Calculations on Mg4ZnIn5 (P4/mmm) with r²SCAN yield an average DOS within approximately ±0.2 eV of the Fermi level of 0.333 states/eV per atom.
With DFT-LDA, we obtain for the (101) face of Fe5AlSi4 (P4/mmm) (thickness t = 10.8 Å) an average DOS within approximately ±0.2 eV of the Fermi level of 0.544 states/eV per atom, a DOS spin polarization near E_F of -11.75 % and a highest spin magnetic moment among all atomic sites of 2.280 μ_B.
With r²SCAN, we obtain for the (001) face of Co4AgSe8 (F-43m) (thickness t = 14.9 Å) an average DOS within approximately ±0.2 eV of the Fermi level of 0.483 states/eV per atom.
With HSE, we obtain for a film with its surfaces parallel to the (111) planes of Mn3Rh (about 8 Å thick, with iridium in place of the outermost manganese) (remark: doubtful) an average DOS within approximately ±0.2 eV of the Fermi level of 0.668 states/eV per atom.
Calculations on the (100) face of CuZn3Ga (Cmcm) (thickness t = 4.3 Å) with HSE yield an average DOS within approximately ±0.2 eV of the Fermi level of 0.336 states/eV per atom.
Calculations on the (11-20) face of Ni3Ag3Sn2 (R-3m) (thickness t = 10.9 Å) with r²SCAN+rVV10 yield an average DOS within approximately ±0.2 eV of the Fermi level of 0.477 states/eV per atom.
Calculations on the (11-20) face of V4InC2Sb (P-6m2) (thickness t = 7.7 Å) with HSE yield an average DOS within approximately ±0.2 eV of the Fermi level of 0.393 states/eV per atom.
With r²SCAN, we obtain for a (110) film of TiCoNiCu (about 8 Å thick, with Al for the outermost Cu) an average DOS within approximately ±0.2 eV of the Fermi level of 0.443 states/eV per atom.
Calculations on the (100) face of V5Ge (Cmmm) (thickness t = 10.3 Å) with GGA-PBEsol yield an average DOS within approximately ±0.2 eV of the Fermi level of 1.066 states/eV per atom.
Calculations on a (101) film of TaCu5 (about 10 Å thick ({301} on the underlying tetragonal axes), with Pt for the outermost Cu) with r²SCAN yield an average DOS within approximately ±0.2 eV of the Fermi level of 0.467 states/eV per atom.
Calculations on MgCo4Ga3 (R-3m) with GGA-PBEsol yield an average DOS within approximately ±0.2 eV of the Fermi level of 0.334 states/eV per atom, a G_VRH of 98.39 GPa, a VRH-averaged elastic modulus E of 248.7 GPa, an elastic stiffness coefficient c11 of 323.5 GPa, an elastic stiffness coefficient c12 of 112.9 GPa and an elastic stiffness coefficient c13 of 90.85 GPa.
Calculations on HfAg (P4/nmm) with GAM yield an average DOS within approximately ±0.2 eV of the Fermi level of 0.586 states/eV per atom and an average Fermi velocity of 4.348 10⁵ m/s.